formula; space group; functional; result
RuC3O3Br2; C2/m; r²SCAN+rVV10; "bromine 4p occupation number per atom 5.4; Br 4p-band center vs. VBM (occupied states) -1.43 eV"
langbeinite-type Rb2Cd2Be3F12; -; r2SCAN meta-GGA; "rubidium 4p occupation number per atom 6.0; Rb 4p-band center vs. VBM (occupied states) -6.84 eV; cadmium 4d occupation number per atom 10; Cd 4d-band center vs. VBM (occupied states) -4.24 eV; fluorine 2p occupation number per atom 5.7; F 2p-band center vs. VBM (occupied states) -1.54 eV"
PbTiO3; C2/m; r²SCAN+rVV10; "lead 6s occupation number per atom 1.8; Pb 6s-band center vs. VBM (occupied states) -5.79 eV; lead 6p occupation number per atom 1.0; Pb 6p-band center vs. VBM (occupied states) -3.43 eV; titanium 3d occupation number per atom 1.9; Ti 3d-band center vs. VBM (occupied states) -3.72 eV"
ScZr2Zn; Immm; r2SCAN meta-GGA; "scandium 3d occupation number per atom 1.9; occupied Sc 3d band center relative to the Fermi level -1.38 eV; zirconium 4d occupation number per atom 3.3; occupied Zr 4d band center relative to the Fermi level -1.51 eV; zinc 3d occupation number per atom 9.9; occupied Zn 3d band center relative to the Fermi level -7.35 eV"
C5H11Cl2N3; P21; r²SCAN+rVV10; "chlorine 3p occupation number per atom 5.7; Cl 3p-band center vs. VBM (occupied states) -0.64 eV"
SrSnBi; Cm; r²SCAN+rVV10; "bismuth 6p occupation number per atom 3.7; occupied Bi 6p band center relative to the Fermi level -2.37 eV"
Y3CrB7; Cmcm; r2SCAN meta-GGA; "yttrium 4d occupation number per atom 2.0; occupied Y 4d band center relative to the Fermi level -2.97 eV; chromium 3d occupation number per atom 4.9; occupied Cr 3d band center relative to the Fermi level -2.17 eV; boron 2p occupation number per atom 2.5; occupied B 2p band center relative to the Fermi level -3.54 eV"
MgTi4GaN2; P-6m2; r2SCAN meta-GGA; "nitrogen 2p occupation number per atom 4.1; occupied N 2p band center relative to the Fermi level -5.59 eV"
C6H18Cl3InO3S3; P-1; r²SCAN+rVV10; "indium 5s occupation number per atom 0.7; In 5s-band center vs. VBM (occupied states) -6.31 eV; indium 5p occupation number per atom 0.8; In 5p-band center vs. VBM (occupied states) -3.45 eV; hydrogen 1s occupation number per atom 0.6; H 1s-band center vs. VBM (occupied states) -4.93 eV"
K2NpTa3O12; R-3m; r2SCAN meta-GGA; "tantalum 5d occupation number per atom 2.3; Ta 5d-band center vs. VBM (occupied states) -3.54 eV; oxygen 2p occupation number per atom 4.8; O 2p-band center vs. VBM (occupied states) -2.27 eV"
KVS2; C2/c; r²SCAN+rVV10; "potassium 3p occupation number per atom 6.0; K 3p-band center vs. VBM (occupied states) -14.63 eV; vanadium 3d occupation number per atom 3.8; V 3d-band center vs. VBM (occupied states) -2.32 eV; sulfur 3p occupation number per atom 4.8; S 3p-band center vs. VBM (occupied states) -3.57 eV"
Ti6InSi; P-6m2; r2SCAN meta-GGA; "titanium 3d occupation number per atom 2.9; occupied Ti 3d band center relative to the Fermi level -1.37 eV; indium 5s occupation number per atom 1.2; occupied In 5s band center relative to the Fermi level -6.69 eV; indium 5p occupation number per atom 2.8; occupied In 5p band center relative to the Fermi level -2.70 eV"
Rb2TcF6; P-3m1; r2SCAN meta-GGA; "rubidium 4p occupation number per atom 6.0; Rb 4p-band center vs. VBM (occupied states) -8.97 eV; technetium 4d occupation number per atom 4.5; Tc 4d-band center vs. VBM (occupied states) -3.21 eV; fluorine 2p occupation number per atom 5.6; F 2p-band center vs. VBM (occupied states) -3.90 eV"
Sc4Ir3Pt; R-3m; r2SCAN meta-GGA; "scandium 3d occupation number per atom 1.8; occupied Sc 3d band center relative to the Fermi level -3.16 eV; iridium 5d occupation number per atom 8.1; occupied Ir 5d band center relative to the Fermi level -3.13 eV; platinum 5d occupation number per atom 9.0; occupied Pt 5d band center relative to the Fermi level -4.11 eV"
C9H13NO3; P21; r²SCAN+rVV10; "carbon 2p occupation number per atom 2.8; C 2p-band center vs. VBM (occupied states) -5.60 eV; hydrogen 1s occupation number per atom 0.6; H 1s-band center vs. VBM (occupied states) -6.53 eV; oxygen 2p occupation number per atom 4.7; O 2p-band center vs. VBM (occupied states) -4.60 eV"
mascagnite (ammonium sulphate); -; r²SCAN+rVV10; "nitrogen 2p occupation number per atom 4.2; N 2p-band center vs. VBM (occupied states) -6.88 eV; hydrogen 1s occupation number per atom 0.5; H 1s-band center vs. VBM (occupied states) -7.06 eV; sulfur 3p occupation number per atom 1.2; S 3p-band center vs. VBM (occupied states) -5.47 eV"
C15H16N2O2; P21; r²SCAN+rVV10; "nitrogen 2p occupation number per atom 3.4; N 2p-band center vs. VBM (occupied states) -4.15 eV"
SmPt2Ge2; P4/nmm; r2SCAN meta-GGA; "germanium 4p occupation number per atom 2.9; occupied Ge 4p band center relative to the Fermi level -4.09 eV"
C6H22BiCl6N3O; P-1; r²SCAN+rVV10; "nitrogen 2p occupation number per atom 3.8; N 2p-band center vs. VBM (occupied states) -7.57 eV; hydrogen 1s occupation number per atom 0.6; H 1s-band center vs. VBM (occupied states) -5.86 eV; bismuth 6s occupation number per atom 2.0; Bi 6s-band center vs. VBM (occupied states) -8.70 eV"
PbLu2Se4; Pnma; r²SCAN+rVV10; "selenium 4p occupation number per atom 4.7; Se 4p-band center vs. VBM (occupied states) -2.04 eV"
Rb4LaAc3S8; R-3m; r²SCAN+rVV10; "rubidium 4p occupation number per atom 6.0; Rb 4p-band center vs. VBM (occupied states) -9.66 eV; lanthanum 5d occupation number per atom 1.7; lanthanum 4f occupation number per atom 0.2; La 4f-band center vs. VBM (occupied states) -0.42 eV; actinium 6d occupation number per atom 1.8"
GaSb4Te7; P-3m1; r²SCAN+rVV10; "tellurium 5s occupation number per atom 1.8; occupied Te 5s band center relative to the Fermi level -11.29 eV; tellurium 5p occupation number per atom 4.2; occupied Te 5p band center relative to the Fermi level -2.83 eV"
CsNa2TlF6; R3; r2SCAN meta-GGA; "fluorine 2p occupation number per atom 5.7; F 2p-band center vs. VBM (occupied states) -0.97 eV"
C9H13Cl2N3O4PtS; P-1; r²SCAN+rVV10; "carbon 2p occupation number per atom 2.8; C 2p-band center vs. VBM (occupied states) -5.44 eV; oxygen 2p occupation number per atom 4.5; O 2p-band center vs. VBM (occupied states) -4.23 eV; sulfur 3p occupation number per atom 2.4; S 3p-band center vs. VBM (occupied states) -6.76 eV"
Y3In2Al; P4/mmm; r2SCAN meta-GGA; "yttrium 4d occupation number per atom 2.2; occupied Y 4d band center relative to the Fermi level -2.12 eV; indium 5s occupation number per atom 1.2; occupied In 5s band center relative to the Fermi level -6.00 eV; indium 5p occupation number per atom 2.2; occupied In 5p band center relative to the Fermi level -2.33 eV"
Ca5Ta4O15; P-3c1; r2SCAN meta-GGA; "tantalum 5d occupation number per atom 2.4; Ta 5d-band center vs. VBM (occupied states) -3.71 eV; oxygen 2p occupation number per atom 5.1; O 2p-band center vs. VBM (occupied states) -2.22 eV"
Sr2PtGaN; P21/m; r2SCAN meta-GGA; "platinum 5d occupation number per atom 9.3; occupied Pt 5d band center relative to the Fermi level -3.13 eV; gallium 4s occupation number per atom 1.2; occupied Ga 4s band center relative to the Fermi level -6.70 eV; gallium 4p occupation number per atom 2.0; occupied Ga 4p band center relative to the Fermi level -3.22 eV"
CuInVO5; P21/c; r²SCAN+U; "vanadium 3d occupation number per atom 2.9; V 3d-band center vs. VBM (occupied states) -3.59 eV; oxygen 2p occupation number per atom 4.9; O 2p-band center vs. VBM (occupied states) -2.72 eV"
Ti3Mn3Ge2Si; P-62m; r2SCAN meta-GGA; "titanium 3d occupation number per atom 3.0; occupied Ti 3d band center relative to the Fermi level -1.81 eV; manganese 3d occupation number per atom 5.7; occupied Mn 3d band center relative to the Fermi level -2.74 eV; germanium 4s occupation number per atom 1.4; occupied Ge 4s band center relative to the Fermi level -9.42 eV"
Ba2LaF8; I4/mmm; r2SCAN meta-GGA; "fluorine 2p occupation number per atom 5.6; occupied F 2p band center relative to the Fermi level -1.68 eV"
ordered NbCuGe0.5Si0.5; P4mm; r2SCAN meta-GGA; "germanium 4p occupation number per atom 3.1; occupied Ge 4p band center relative to the Fermi level -4.11 eV; silicon 3p occupation number per atom 3.1; occupied Si 3p band center relative to the Fermi level -4.21 eV"
La2Cu3InGe4; P-4m2; r2SCAN meta-GGA; "indium 5s occupation number per atom 1.0; occupied In 5s band center relative to the Fermi level -7.14 eV; indium 5p occupation number per atom 2.0; occupied In 5p band center relative to the Fermi level -4.66 eV; germanium 4s occupation number per atom 1.4; occupied Ge 4s band center relative to the Fermi level -8.89 eV"